Relaxed structures from a DFT study of an O vacancy near the interface of nitrided SiO2 on 4H-SiC(11-20)

They can include metastable forms and reference structures, such as a clean host or a free molecule. Learned potentials proposed many of the starting structures, and made any amorphous part.

A periodic cell (C68H4N12O59Si107, charge +2), relaxed in HSE06:
250
Lattice="10.6618 0 0 0 10.0772 0 0.2082 1.0451 27.3764" pbc="T T T"
Si 2.634 0.191 0.621
C 2.726 2.157 0.6
Si 8.014 0.443 0.735
Si 0.955 2.914 0.666
Si 9.948 5.413 0.701
Si 6.209 7.844 0.726
C 6.305 9.72 0.722
Si 6.267 2.889 0.822
Si 4.592 5.318 0.811
Si 0.939 7.867 0.804
N 7.85 2.186 0.948
N 6.212 4.638 0.936
N 0.873 4.674 0.884
N 4.636 7.069 0.935
N 10.013 7.162 0.926
N 1.006 9.63 0.882
Si 0.076 0.274 2.191
Si 5.378 0.297 2.222
C 0.041 2.163 2.161
Si 3.583 2.778 2.231
Si 8.912 2.813 2.203
C 8.933 4.704 2.151
Si 1.817 5.309 2.226
Si 7.165 5.322 2.225
C 7.208 7.209 2.18
Si 3.652 7.787 2.228
Si 8.982 7.834 2.199
C 3.621 9.693 2.154
C 8.963 9.739 2.171
C 5.346 2.18 2.285
C 3.581 4.676 2.25
C 1.879 7.188 2.254
Si 2.719 0.259 3.728
Si 8.069 0.291 3.747
Si 0.917 2.793 3.742
Si 9.821 5.326 3.74
Si 6.299 7.84 3.749
C 2.692 2.158 3.76
C 8.063 2.192 3.781
Si 6.272 2.808 3.792
C 0.932 4.685 3.773
C 6.283 4.702 3.789
Si 4.494 5.316 3.781
C 4.52 7.216 3.792
C 9.832 7.227 3.773
Si 0.958 7.836 3.772
C 0.938 9.729 3.766
C 6.287 9.732 3.758
Si 0.058 0.288 5.297
Si 5.393 0.287 5.293
C 0.048 2.18 5.303
C 5.38 2.181 5.33
Si 3.599 2.798 5.295
Si 8.938 2.81 5.308
C 3.602 4.687 5.315
C 8.937 4.699 5.295
Si 1.826 5.321 5.296
Si 7.164 5.331 5.306
C 1.842 7.217 5.31
C 7.175 7.226 5.301
Si 3.619 7.844 5.302
Si 8.948 7.849 5.297
C 3.614 9.733 5.291
C 8.943 9.738 5.301
Si 2.72 0.293 6.827
Si 8.052 0.298 6.832
Si 0.939 2.81 6.83
C 0.939 4.698 6.842
Si 4.495 5.33 6.833
Si 9.829 5.335 6.821
C 4.504 7.226 6.848
C 9.835 7.229 6.84
Si 0.948 7.851 6.825
Si 6.278 7.854 6.823
C 0.945 9.739 6.849
C 6.275 9.743 6.849
C 2.716 2.185 6.854
C 8.045 2.191 6.859
Si 6.27 2.815 6.853
C 6.271 4.703 6.851
C 5.379 2.197 8.415
C 10.712 2.191 8.384
Si 3.604 2.819 8.382
Si 8.936 2.819 8.379
C 3.604 4.706 8.38
C 8.936 4.707 8.371
Si 1.83 5.337 8.357
Si 7.164 5.341 8.362
C 1.84 7.231 8.363
C 7.169 7.236 8.369
Si 3.612 7.857 8.363
Si 8.944 7.858 8.357
C 3.609 9.747 8.387
C 8.94 9.748 8.385
Si 5.384 10.382 8.376
Si 10.718 10.377 8.377
C 2.716 2.197 9.95
C 8.042 2.201 9.943
Si 0.933 2.819 9.908
Si 6.271 2.829 9.937
C 0.939 4.705 9.902
C 6.27 4.714 9.914
Si 4.499 5.345 9.889
Si 9.827 5.341 9.887
C 4.511 7.241 9.913
C 9.839 7.237 9.897
Si 0.954 7.858 9.877
Si 6.281 7.873 9.883
C 0.947 9.748 9.94
C 6.273 9.763 9.934
Si 2.722 10.38 9.917
Si 8.054 10.387 9.913
C 3.619 4.719 11.441
C 8.925 4.712 11.441
Si 1.833 5.335 11.411
Si 7.164 5.371 11.408
C 1.851 7.241 11.404
C 7.181 7.263 11.414
Si 3.626 7.867 11.428
Si 8.965 7.876 11.413
C 5.379 2.215 11.546
C 10.712 2.196 11.462
Si 3.595 2.834 11.473
Si 8.925 2.821 11.469
C 3.616 9.763 11.486
C 8.935 9.768 11.468
Si 5.393 10.395 11.462
Si 10.717 10.38 11.473
Si 9.857 5.358 12.922
C 9.881 7.245 12.942
Si 0.969 7.87 12.92
Si 0.895 2.781 13.017
Si 6.285 2.914 13.035
C 0.931 4.682 12.959
C 6.284 4.781 12.995
Si 4.476 5.373 12.962
C 4.551 7.244 13.004
Si 6.335 7.825 12.966
C 6.314 9.754 13.029
Si 2.7 10.381 13.011
Si 8.104 10.378 13.04
C 2.701 2.195 13.089
C 8.023 2.205 13.081
C 0.947 9.752 13.074
N 1.94 7.178 14.196
N 10.603 2.068 14.346
N 3.452 4.755 14.305
N 7.343 7.208 14.278
Si 1.821 5.461 14.379
Si 7.317 5.468 14.394
Si 3.517 7.792 14.434
Si 8.963 7.892 14.43
N 9.025 9.657 14.384
Si 9.037 2.846 14.537
Si 3.563 3.037 14.478
C 9.037 4.745 14.507
C 3.588 9.682 14.522
Si 5.349 10.11 14.516
N 5.308 2.648 14.604
Si 10.632 10.387 14.582
H 3.095 10.014 15.441
O 0.915 5.232 15.73
O 9.652 7.183 15.74
H 8.448 2.389 15.816
O 6.566 4.958 15.78
O 4 7.07 15.81
O 6.072 9.602 15.818
Si 9.97 5.574 15.904
O 3.172 2.756 16.064
Si 5.699 3.664 16.068
O 0.545 9.937 16.065
O 4.448 4.736 17.106
O 6.218 2.654 17.178
O 9.456 5.092 17.348
Si 4.43 6.6 17.256
Si 6.199 9.145 17.369
Si 3.301 3.469 17.526
O 5.684 7.597 17.592
O 7.751 9.32 17.665
Si 0.725 9.879 17.7
O 2.067 9.051 18.133
O 5.405 10.337 18.143
O 0.882 1.335 18.172
O 1.895 3.767 18.175
O 3.344 6.773 18.411
Si 5.566 1.842 18.453
O 4.096 2.515 18.542
O 10.158 9.184 18.496
Si 9.774 4.912 18.925
Si 0.977 2.686 19.038
Si 8.63 9.221 19.022
O 10.184 3.365 19.181
Si 2.802 8.099 19.246
O 0.369 5.854 19.307
O 6.445 2.124 19.749
O 8.002 7.917 19.729
O 8.54 5.369 19.87
O 4.095 8.762 19.942
O 8.4 10.48 20
O 1.692 2.43 20.435
O 1.797 7.661 20.42
Si 0.642 6.586 20.731
Si 7.203 1.136 20.816
Si 8.43 6.75 20.756
O 9.908 7.233 21.229
O 6.088 10.106 21.241
O 3.602 0.816 21.282
Si 4.544 9.588 21.282
Si 2.381 1.758 21.725
O 1.028 5.531 21.878
O 7.877 2.003 21.986
O 7.426 6.587 21.989
O 1.239 0.912 22.496
O 4.31 8.625 22.544
O 9.591 4.064 22.575
O 2.958 2.896 22.718
O 6.919 4.216 22.913
Si 8.222 3.251 22.976
Si 10.812 5.003 23.144
Si 6.807 5.79 23.285
O 5.284 6.327 23.541
Si 4.941 7.904 23.851
O 10.225 6.208 24.02
O 1.203 4.292 24.107
O 6.41 8.508 24.065
Si 1.053 10.789 24.097
Si 2.418 3.256 24.207
O 10.156 10.753 24.439
O 8.505 2.732 24.48
O 7.701 5.948 24.632
O 1.88 9.501 24.558
O 1.757 1.945 24.867
O 8.905 8.194 25.009
O 7.595 10.473 25.012
O 3.608 3.77 25.139
Si 9.115 6.596 25.113
O 4.023 8.246 25.145
Si 8.888 1.33 25.18
Si 7.463 8.891 25.205
Si 2.852 9.164 25.806
O 9.528 6.125 26.606
O 3.384 10.491 26.644
Si 4.049 4.024 26.666
O 6.949 8.408 26.651
O 9.144 1.388 26.767
H 0.43 3.646 26.803
O 1.906 8.368 26.848
O 5.598 3.505 26.876
O 4.117 5.649 26.883
H 5.968 11.112 27.211

A periodic cell (C68H4N12O59Si107, charge +2), relaxed in HSE06:
250
Lattice="10.6618 0 0 0 10.0772 0 0.2082 1.0451 27.3764" pbc="T T T"
Si 2.637 0.181 0.62
C 2.729 2.145 0.597
Si 8.019 0.429 0.732
Si 0.956 2.898 0.662
Si 9.953 5.401 0.695
Si 6.211 7.832 0.729
C 6.309 9.708 0.72
Si 6.271 2.873 0.82
Si 4.597 5.304 0.81
Si 0.942 7.854 0.798
N 7.853 2.171 0.943
N 6.216 4.622 0.932
N 0.876 4.658 0.877
N 4.639 7.054 0.932
N 10.017 7.148 0.922
N 1.01 9.617 0.877
C 8.937 4.686 2.143
C 3.624 9.675 2.149
Si 0.079 0.256 2.187
Si 5.382 0.28 2.219
C 0.044 2.145 2.155
Si 3.585 2.76 2.227
Si 8.915 2.796 2.198
C 3.584 4.659 2.246
Si 1.82 5.29 2.22
Si 7.169 5.304 2.222
C 1.882 7.17 2.245
C 7.212 7.19 2.177
Si 3.654 7.77 2.225
Si 8.986 7.816 2.195
C 8.967 9.72 2.165
C 5.349 2.162 2.279
Si 2.722 0.237 3.723
Si 8.072 0.269 3.741
Si 0.92 2.771 3.735
Si 9.824 5.304 3.734
Si 6.302 7.818 3.747
C 2.694 2.135 3.751
C 8.065 2.17 3.774
Si 6.275 2.786 3.786
C 0.935 4.663 3.766
C 6.286 4.68 3.783
Si 4.497 5.294 3.776
C 4.523 7.193 3.786
C 9.835 7.205 3.768
Si 0.961 7.813 3.766
C 0.942 9.706 3.759
C 6.29 9.71 3.752
Si 0.06 0.261 5.29
Si 5.395 0.26 5.287
C 0.049 2.154 5.293
C 5.381 2.155 5.32
Si 3.601 2.771 5.286
Si 8.94 2.784 5.3
C 3.604 4.661 5.307
C 8.94 4.673 5.287
Si 1.828 5.294 5.29
Si 7.167 5.305 5.301
C 1.845 7.191 5.303
C 7.178 7.199 5.298
Si 3.622 7.818 5.296
Si 8.951 7.823 5.293
C 3.617 9.706 5.283
C 8.946 9.711 5.294
Si 2.722 0.262 6.817
Si 8.054 0.267 6.824
C 2.716 2.155 6.838
C 8.046 2.16 6.848
Si 0.94 2.78 6.819
Si 6.272 2.784 6.843
C 0.941 4.667 6.833
C 6.273 4.673 6.845
Si 4.497 5.3 6.826
Si 9.831 5.305 6.815
C 4.507 7.195 6.84
C 9.837 7.198 6.835
Si 0.95 7.82 6.82
Si 6.28 7.823 6.821
C 0.947 9.709 6.841
C 6.277 9.712 6.841
Si 1.83 5.303 8.349
C 5.38 2.162 8.4
C 10.711 2.157 8.37
Si 3.604 2.784 8.364
Si 8.936 2.785 8.369
C 3.605 4.671 8.37
C 8.937 4.672 8.364
Si 7.165 5.307 8.358
C 1.841 7.196 8.357
C 7.17 7.202 8.368
Si 3.614 7.822 8.356
Si 8.946 7.824 8.353
C 3.611 9.711 8.373
C 8.942 9.713 8.376
Si 5.386 10.346 8.368
Si 10.718 10.342 8.369
C 2.714 2.157 9.92
C 8.04 2.163 9.929
Si 0.932 2.78 9.892
Si 6.271 2.791 9.919
C 0.937 4.667 9.893
C 6.272 4.678 9.909
Si 4.5 5.307 9.881
Si 9.825 5.304 9.882
C 4.514 7.201 9.902
C 9.837 7.199 9.893
Si 0.953 7.82 9.872
Si 6.284 7.833 9.887
C 0.947 9.71 9.931
C 6.276 9.722 9.924
Si 2.723 10.339 9.902
Si 8.055 10.348 9.904
C 10.704 2.154 11.441
Si 3.591 2.794 11.437
C 3.619 4.68 11.428
C 8.921 4.673 11.436
Si 1.834 5.293 11.402
Si 7.156 5.328 11.415
C 1.85 7.198 11.399
C 7.173 7.227 11.434
Si 3.627 7.82 11.415
Si 8.962 7.834 11.412
C 5.374 2.17 11.514
Si 8.923 2.781 11.454
C 3.618 9.714 11.464
C 8.934 9.725 11.46
Si 5.398 10.347 11.454
Si 10.715 10.337 11.465
Si 9.859 5.315 12.917
C 9.881 7.201 12.94
Si 0.974 7.822 12.921
C 2.686 2.146 13.007
Si 0.889 2.737 12.988
Si 6.286 2.843 12.998
C 0.935 4.642 12.95
C 6.27 4.708 13.004
Si 4.47 5.311 12.967
C 4.555 7.193 12.997
Si 6.325 7.817 12.993
C 6.295 9.749 13.049
Si 2.702 10.34 12.98
Si 8.094 10.334 13.029
C 8.026 2.163 13.068
C 0.951 9.702 13.071
N 1.973 7.138 14.194
N 10.604 2.018 14.322
N 3.455 4.654 14.297
N 7.326 7.15 14.305
Si 3.496 2.919 14.443
Si 1.844 5.407 14.374
Si 7.306 5.391 14.409
Si 3.534 7.821 14.381
Si 8.956 7.842 14.425
N 9.023 9.609 14.372
Si 9.045 2.804 14.524
C 9.045 4.703 14.502
C 3.629 9.698 14.502
Si 5.346 10.4 14.51
N 5.28 2.383 14.59
Si 10.629 10.341 14.574
H 3.065 10.028 15.382
O 6.583 4.757 15.749
O 0.927 5.199 15.717
O 9.664 7.147 15.731
H 8.463 2.337 15.802
O 4.031 7.125 15.812
O 6.133 9.942 15.826
O 2.892 2.431 15.893
Si 9.986 5.539 15.888
Si 5.73 3.467 16.117
O 0.528 9.893 16.075
O 4.432 4.158 16.877
O 6.375 2.487 17.209
Si 3.259 3.104 17.345
O 9.496 5.085 17.35
Si 4.494 7.201 17.279
Si 6.48 9.379 17.275
O 5.901 7.847 17.488
O 8.039 9.405 17.531
Si 0.742 9.891 17.701
O 0.832 1.349 18.15
O 1.978 3.654 18.108
O 2.131 9.119 18.135
O 5.723 10.282 18.348
O 4.046 2.119 18.363
Si 5.627 1.806 18.499
O 3.515 6.971 18.469
O 10.273 9.175 18.618
Si 9.825 4.949 18.923
Si 1.008 2.688 19.022
Si 8.712 9.29 19.015
O 10.245 3.414 19.215
O 0.427 5.892 19.306
Si 2.825 8.249 19.33
O 8.017 8 19.693
O 8.581 5.437 19.843
O 6.364 2.23 19.852
O 8.376 10.575 19.929
O 4.092 8.945 20.003
O 1.739 2.397 20.403
O 1.825 7.715 20.446
Si 0.662 6.633 20.733
Si 8.446 6.819 20.719
Si 7.219 1.216 20.829
O 9.925 7.298 21.196
O 6.154 10.166 21.325
O 3.695 0.94 21.431
Si 4.6 9.696 21.368
Si 2.394 1.82 21.75
O 1.048 5.595 21.894
O 7.959 2.056 21.978
O 7.441 6.64 21.951
O 1.257 0.942 22.493
O 9.635 4.118 22.605
O 4.332 8.665 22.564
O 2.881 3.019 22.711
O 6.961 4.26 22.891
Si 8.265 3.299 22.985
Si 0.176 5.078 23.17
Si 6.835 5.835 23.255
O 5.306 6.353 23.517
Si 4.956 7.92 23.86
O 10.24 6.304 24.005
O 6.422 8.527 24.074
Si 1.052 10.821 24.093
Si 2.393 3.319 24.226
O 1.21 4.395 24.176
O 10.152 10.774 24.419
O 8.519 2.764 24.489
O 7.726 5.998 24.603
O 1.886 9.538 24.556
O 1.729 1.995 24.858
O 8.918 8.244 25.036
O 7.587 10.506 25.013
O 3.619 3.771 25.14
Si 9.128 6.647 25.112
O 4.021 8.246 25.144
Si 8.891 1.352 25.177
Si 7.466 8.923 25.215
Si 2.852 9.17 25.801
O 9.535 6.132 26.592
O 6.946 8.412 26.648
O 3.389 10.493 26.638
Si 4.056 4.014 26.668
O 9.154 1.383 26.764
H 0.431 3.63 26.8
O 1.905 8.367 26.834
O 5.603 3.491 26.873
O 4.123 5.639 26.882
H 5.971 11.098 27.21

A periodic cell (C68H4N12O59Si107, charge +1, net moment 1 μB), relaxed in HSE06:
250
Lattice="10.6618 0 0 0 10.0772 0 0.2082 1.0451 27.3764" pbc="T T T"
Si 2.638 0.183 0.622
C 2.728 2.146 0.597
Si 8.021 0.431 0.73
Si 0.955 2.898 0.663
Si 9.954 5.402 0.691
Si 6.211 7.833 0.732
C 6.31 9.709 0.723
Si 6.267 2.872 0.82
Si 4.596 5.303 0.811
Si 0.945 7.855 0.796
N 7.85 2.172 0.945
N 6.214 4.621 0.933
N 0.876 4.658 0.878
N 4.64 7.054 0.935
N 10.02 7.149 0.924
N 1.011 9.617 0.879
C 8.937 4.685 2.141
Si 0.079 0.254 2.189
Si 5.381 0.279 2.222
C 0.042 2.144 2.156
Si 3.584 2.759 2.227
Si 8.913 2.795 2.199
C 3.583 4.657 2.247
Si 1.82 5.289 2.223
Si 7.169 5.302 2.223
C 1.883 7.169 2.245
C 7.212 7.189 2.179
Si 3.655 7.768 2.228
Si 8.987 7.815 2.197
C 3.624 9.674 2.151
C 8.967 9.719 2.165
C 5.347 2.161 2.28
Si 2.722 0.234 3.726
Si 8.072 0.265 3.744
Si 0.918 2.767 3.738
Si 9.824 5.301 3.736
C 2.693 2.133 3.751
C 8.064 2.167 3.774
Si 6.273 2.783 3.788
C 0.934 4.66 3.767
C 6.286 4.677 3.784
Si 4.497 5.291 3.78
C 4.523 7.191 3.788
C 9.834 7.202 3.769
Si 0.961 7.81 3.769
Si 6.303 7.815 3.75
C 0.941 9.703 3.761
C 6.29 9.707 3.754
Si 0.06 0.256 5.295
Si 5.395 0.255 5.292
C 0.048 2.149 5.294
C 5.38 2.15 5.32
Si 3.599 2.766 5.289
Si 8.939 2.779 5.304
C 3.604 4.656 5.308
C 8.939 4.668 5.288
Si 1.827 5.289 5.294
Si 7.166 5.3 5.306
C 1.844 7.186 5.304
C 7.177 7.194 5.299
Si 3.621 7.813 5.302
Si 8.95 7.818 5.297
C 3.616 9.701 5.284
C 8.945 9.706 5.294
Si 8.053 0.26 6.83
C 2.715 2.148 6.837
C 8.045 2.154 6.848
Si 0.939 2.773 6.824
Si 6.27 2.777 6.848
C 0.94 4.661 6.834
C 6.272 4.666 6.845
Si 4.496 5.293 6.832
Si 9.83 5.298 6.82
C 4.505 7.189 6.843
C 9.836 7.192 6.836
Si 0.95 7.813 6.826
Si 6.279 7.816 6.827
C 0.946 9.702 6.842
C 6.276 9.705 6.843
Si 2.722 10.332 6.824
C 10.71 2.148 8.369
C 5.378 2.153 8.398
Si 3.602 2.775 8.369
Si 8.934 2.776 8.375
C 3.604 4.663 8.37
C 8.936 4.664 8.364
Si 1.829 5.294 8.357
Si 7.164 5.298 8.365
C 1.839 7.188 8.36
C 7.169 7.193 8.369
Si 3.614 7.813 8.367
Si 8.945 7.815 8.36
C 3.61 9.703 8.375
C 8.94 9.705 8.377
Si 5.384 10.336 8.375
Si 10.718 10.333 8.376
C 2.712 2.147 9.917
C 8.038 2.153 9.928
Si 0.93 2.77 9.898
Si 6.268 2.78 9.925
C 0.936 4.657 9.894
C 6.27 4.667 9.908
Si 4.498 5.298 9.889
Si 9.823 5.294 9.89
C 4.511 7.191 9.908
C 9.836 7.189 9.895
Si 0.954 7.81 9.883
Si 6.282 7.822 9.895
C 0.945 9.7 9.932
C 6.274 9.711 9.925
Si 2.723 10.328 9.911
Si 8.053 10.337 9.911
C 10.7 2.142 11.439
Si 3.587 2.781 11.441
C 3.619 4.668 11.428
C 8.919 4.661 11.437
Si 1.834 5.282 11.411
Si 7.152 5.316 11.421
C 1.85 7.187 11.403
C 7.172 7.214 11.435
Si 3.63 7.805 11.439
Si 8.961 7.822 11.421
C 5.371 2.156 11.509
Si 8.919 2.769 11.46
C 3.616 9.7 11.466
C 8.932 9.714 11.459
Si 5.395 10.331 11.463
Si 10.714 10.323 11.475
Si 9.86 5.304 12.922
C 9.885 7.189 12.941
Si 0.986 7.806 12.94
C 2.682 2.13 12.996
Si 0.889 2.727 12.989
Si 6.276 2.825 13.003
C 0.934 4.631 12.951
C 6.266 4.692 12.998
Si 4.466 5.301 12.979
C 4.547 7.18 13.01
Si 6.315 7.798 13.003
Si 2.704 10.322 12.994
Si 8.086 10.318 13.034
C 8.02 2.149 13.065
C 0.949 9.689 13.071
C 6.291 9.731 13.051
N 1.985 7.122 14.202
N 10.596 2.006 14.311
N 3.444 4.627 14.286
N 7.329 7.126 14.297
Si 3.485 2.892 14.445
Si 1.849 5.4 14.383
Si 7.302 5.37 14.41
Si 8.951 7.827 14.428
N 9.019 9.592 14.364
Si 9.041 2.793 14.524
C 9.046 4.69 14.499
Si 3.563 7.792 14.47
C 3.627 9.685 14.501
Si 5.339 10.383 14.522
N 5.275 2.354 14.572
Si 10.623 10.329 14.576
H 3.079 10.013 15.392
O 6.595 4.696 15.726
O 0.92 5.173 15.714
O 9.665 7.132 15.728
H 8.462 2.319 15.798
O 6.142 10.004 15.839
O 2.833 2.358 15.858
Si 9.985 5.524 15.891
O 4.079 7.156 15.853
Si 5.734 3.416 16.104
O 0.506 9.892 16.071
O 4.393 4.038 16.782
O 6.39 2.481 17.222
Si 3.232 3.027 17.311
Si 4.695 6.826 17.322
Si 6.449 9.363 17.283
O 9.495 5.074 17.353
O 5.923 7.876 17.473
O 8.026 9.459 17.52
Si 0.72 9.905 17.704
O 0.723 1.377 18.128
O 1.967 3.618 18.076
O 2.122 9.218 18.142
O 4.033 2.085 18.354
O 3.524 7.047 18.426
O 5.748 10.293 18.382
Si 5.624 1.803 18.503
O 10.254 9.172 18.612
Si 9.83 4.98 18.93
Si 0.985 2.691 19.009
Si 8.692 9.325 18.993
O 10.251 3.454 19.258
O 0.431 5.927 19.286
Si 2.873 8.275 19.251
O 8.008 8.045 19.706
O 8.589 5.477 19.848
O 6.342 2.258 19.865
O 8.377 10.61 19.926
O 4.082 9.017 20.004
O 1.743 2.368 20.373
O 1.848 7.766 20.396
Si 0.694 6.694 20.694
Si 8.464 6.866 20.711
Si 7.215 1.241 20.82
O 9.948 7.34 21.179
O 6.162 10.195 21.347
Si 4.602 9.724 21.358
O 3.718 0.98 21.495
Si 2.391 1.836 21.737
O 1.058 5.65 21.874
O 7.968 2.083 21.97
O 7.477 6.677 21.964
O 1.25 0.964 22.49
O 9.654 4.146 22.608
O 4.34 8.686 22.561
O 2.841 3.061 22.691
O 6.98 4.288 22.891
Si 8.281 3.323 22.971
Si 0.191 5.128 23.144
Si 6.854 5.865 23.246
O 5.321 6.373 23.514
Si 4.961 7.941 23.846
O 10.243 6.343 23.993
O 6.425 8.547 24.082
Si 1.048 10.847 24.084
Si 2.377 3.354 24.209
O 1.218 4.456 24.173
O 10.15 10.781 24.423
O 8.528 2.78 24.48
O 7.731 6.022 24.609
O 1.887 9.57 24.56
O 1.705 2.034 24.848
O 7.584 10.524 25.03
O 3.612 3.776 25.135
Si 9.136 6.668 25.105
O 4.022 8.26 25.137
O 8.924 8.267 25.053
Si 8.892 1.37 25.172
Si 7.468 8.939 25.221
Si 2.855 9.183 25.793
O 9.546 6.142 26.585
O 3.392 10.502 26.639
Si 4.051 4.015 26.661
O 6.947 8.418 26.652
O 9.156 1.4 26.763
H 0.429 3.633 26.801
O 1.91 8.377 26.83
O 5.599 3.492 26.873
O 4.12 5.64 26.883
H 5.971 11.096 27.212

A periodic cell (C68H4N12O59Si107), relaxed in HSE06:
250
Lattice="10.6618 0 0 0 10.0772 0 0.2082 1.0451 27.3764" pbc="T T T"
Si 2.629 0.165 0.617
C 2.717 2.126 0.586
Si 8.009 0.404 0.74
Si 0.944 2.877 0.659
Si 9.945 5.384 0.692
Si 6.194 7.812 0.728
C 6.298 9.686 0.72
Si 6.256 2.849 0.809
Si 4.585 5.279 0.803
Si 0.938 7.836 0.788
N 7.84 2.148 0.935
N 0.867 4.638 0.871
N 6.205 4.599 0.921
N 4.625 7.03 0.928
N 10.013 7.131 0.918
N 1.003 9.598 0.871
C 0.033 2.121 2.149
C 8.928 4.663 2.135
C 3.615 9.652 2.142
Si 0.071 0.232 2.186
Si 5.371 0.257 2.217
Si 3.574 2.737 2.22
Si 8.904 2.772 2.194
C 3.574 4.635 2.238
Si 1.811 5.266 2.219
Si 7.159 5.278 2.216
C 1.873 7.146 2.235
C 7.204 7.165 2.165
Si 3.644 7.745 2.225
Si 8.979 7.793 2.194
C 8.958 9.695 2.165
C 5.338 2.139 2.266
Si 2.714 0.21 3.722
Si 8.064 0.242 3.743
C 2.684 2.11 3.741
Si 0.91 2.744 3.735
Si 9.816 5.277 3.736
Si 6.295 7.791 3.744
C 6.282 9.683 3.741
C 8.056 2.144 3.764
Si 6.264 2.76 3.778
C 0.927 4.637 3.761
C 6.279 4.654 3.773
Si 4.489 5.267 3.776
C 4.515 7.168 3.78
C 9.827 7.177 3.761
Si 0.953 7.786 3.765
C 0.933 9.679 3.752
Si 0.053 0.232 5.292
Si 5.388 0.231 5.282
C 0.041 2.125 5.285
C 5.373 2.126 5.3
Si 3.592 2.742 5.285
Si 8.931 2.754 5.3
C 3.597 4.632 5.3
C 8.932 4.644 5.281
Si 1.82 5.265 5.294
Si 7.159 5.276 5.301
C 1.837 7.162 5.296
C 7.171 7.169 5.285
Si 3.615 7.788 5.3
Si 8.945 7.792 5.294
C 3.608 9.678 5.273
C 8.939 9.681 5.285
C 2.708 2.124 6.827
C 8.039 2.128 6.835
Si 0.932 2.748 6.823
Si 6.262 2.752 6.832
C 0.934 4.636 6.829
C 6.267 4.641 6.834
Si 4.49 5.268 6.833
Si 9.824 5.272 6.822
C 4.499 7.164 6.835
C 9.831 7.165 6.826
Si 0.945 7.788 6.827
Si 6.275 7.79 6.819
C 0.941 9.677 6.832
C 6.271 9.679 6.819
Si 2.715 10.308 6.82
Si 8.048 10.311 6.823
C 7.166 7.165 8.349
C 5.371 2.127 8.36
C 10.705 2.123 8.361
Si 3.596 2.749 8.368
Si 8.929 2.748 8.371
C 3.599 4.638 8.365
C 8.931 4.637 8.36
Si 1.823 5.268 8.362
Si 7.158 5.272 8.365
C 1.835 7.162 8.356
Si 3.609 7.789 8.368
Si 8.941 7.788 8.357
C 3.603 9.678 8.361
C 8.938 9.677 8.36
Si 5.38 10.311 8.354
Si 10.713 10.307 8.374
C 2.703 2.123 9.911
C 8.034 2.125 9.909
Si 0.924 2.742 9.902
Si 6.258 2.753 9.893
C 0.93 4.632 9.895
C 6.265 4.641 9.9
Si 4.491 5.271 9.896
Si 9.816 5.264 9.898
C 4.506 7.167 9.903
C 9.835 7.159 9.886
Si 0.951 7.783 9.889
Si 6.281 7.79 9.883
C 0.941 9.673 9.921
C 6.272 9.678 9.883
Si 2.717 10.305 9.907
Si 8.048 10.308 9.898
C 5.373 2.138 11.422
C 10.693 2.116 11.435
C 3.61 4.645 11.429
C 8.914 4.629 11.441
Si 1.825 5.255 11.423
Si 7.142 5.274 11.439
C 1.847 7.162 11.407
C 7.173 7.171 11.409
Si 3.627 7.786 11.446
Si 8.96 7.788 11.418
C 3.606 9.683 11.449
C 8.933 9.68 11.436
Si 5.392 10.314 11.415
Si 8.911 2.735 11.458
Si 3.583 2.753 11.452
Si 10.71 10.296 11.472
Si 9.833 5.272 12.949
C 9.889 7.158 12.943
C 2.656 2.129 13.025
C 8.01 2.115 13.033
Si 0.881 2.706 13
Si 6.24 2.756 12.979
C 0.918 4.611 12.965
C 6.255 4.648 13.021
Si 4.47 5.275 12.989
C 4.551 7.159 13.009
Si 0.996 7.775 12.961
Si 6.315 7.79 12.963
C 6.288 9.685 12.955
Si 2.697 10.323 12.991
Si 8.066 10.288 13.003
C 0.943 9.664 13.068
N 2.015 7.089 14.222
N 10.565 1.991 14.313
N 5.215 2.122 14.256
N 3.476 4.602 14.292
N 7.327 7.138 14.251
N 9.007 9.57 14.336
Si 1.873 5.357 14.392
Si 8.936 7.809 14.413
Si 5.331 10.436 14.376
Si 3.628 2.85 14.457
Si 8.984 2.756 14.523
C 8.982 4.66 14.536
Si 7.229 5.387 14.463
Si 3.586 7.809 14.474
C 3.633 9.674 14.464
Si 10.595 10.317 14.557
H 3.123 10.025 15.369
O 6.272 10.049 15.619
O 0.905 5.151 15.706
O 9.634 7.104 15.726
H 8.406 2.261 15.792
O 6.446 5.041 15.833
Si 9.971 5.497 15.895
O 4.176 7.336 15.907
O 3.108 2.473 15.972
O 0.447 9.88 16.071
O 4.053 4.647 17.036
Si 5.599 5.152 17.2
Si 6.441 9.931 17.189
Si 3.27 3.289 17.382
O 9.531 5.068 17.388
Si 4.765 7.319 17.422
O 7.939 9.503 17.552
O 5.477 8.749 17.716
Si 0.599 9.9 17.701
O 6.246 1.322 17.799
O 1.836 3.553 18.045
O 0.485 1.355 18.162
O 6.281 4.045 18.19
O 2.025 9.286 18.169
O 4.154 2.527 18.514
O 3.562 7.212 18.512
O 10.16 9.104 18.602
Si 5.768 2.581 18.672
Si 0.918 2.639 19.01
Si 9.858 4.992 18.964
Si 8.606 9.319 19.003
O 0.449 5.96 19.323
Si 2.82 8.415 19.291
O 10.248 3.478 19.374
O 7.925 8.035 19.721
O 8.61 5.5 19.872
O 3.966 9.294 20.01
O 8.319 10.6 19.962
O 6.351 2.377 20.151
O 1.767 2.239 20.314
O 1.833 7.841 20.444
Si 0.683 6.753 20.716
Si 8.452 6.883 20.721
Si 7.222 1.248 20.919
O 9.926 7.398 21.178
Si 4.568 9.802 21.415
O 6.144 10.198 21.39
O 3.733 1.054 21.753
Si 2.347 1.856 21.753
O 1.041 5.716 21.911
O 7.481 6.666 21.987
O 8.04 2.009 22.094
O 1.191 0.982 22.487
O 4.326 8.637 22.509
O 2.684 3.159 22.655
O 9.683 4.138 22.663
O 7.008 4.268 22.913
Si 8.315 3.308 23.028
Si 0.187 5.172 23.176
Si 6.854 5.846 23.255
O 5.317 6.356 23.511
Si 4.941 7.926 23.817
O 10.199 6.387 23.991
O 6.393 8.562 24.064
Si 1.011 10.863 24.08
Si 2.324 3.397 24.211
O 1.213 4.55 24.245
O 10.119 10.763 24.432
O 8.545 2.802 24.555
O 7.702 6.026 24.633
O 1.872 9.599 24.552
O 1.644 2.072 24.831
O 7.551 10.537 25.036
O 3.599 3.75 25.117
Si 9.104 6.684 25.119
O 3.992 8.253 25.101
O 8.885 8.281 25.066
Si 8.875 1.36 25.196
Si 7.427 8.95 25.213
Si 2.837 9.182 25.775
Si 4.04 3.992 26.647
O 9.53 6.14 26.585
O 6.898 8.409 26.633
O 3.382 10.493 26.626
O 9.153 1.35 26.782
H 0.414 3.615 26.798
O 1.895 8.37 26.811
O 5.589 3.471 26.857
O 4.111 5.617 26.872
H 5.965 11.077 27.207
